Calculated properties

B3LYP-D4/C-PCM with no outer waters run on C3H3NS (solvent: water), singlet; ligand, in any protonation state: thiazole finished: highest harmonic wavenumber = 3257 cm-1
B3LYP-D4/C-PCM with no outer waters run on aqueous-phase [Cu(H3SiO4)(H2O)], linear, singlet, ligand bound by 1 O, protonated at O ×3; ligand, in any protonation state: silicate finished: highest harmonic wavenumber = 3824 cm-1
B3LYP-D4/C-PCM with no outer waters run on [TeO2(OH)]- (solvent: water), three-coordinate pyramidal, singlet finished: highest harmonic wavenumber = 3721 cm-1
B3LYP-D4/C-PCM with no outer waters run on aqueous [AlF(H2O)5]²⁺, octahedral, singlet finished: highest harmonic wavenumber = 3807 cm-1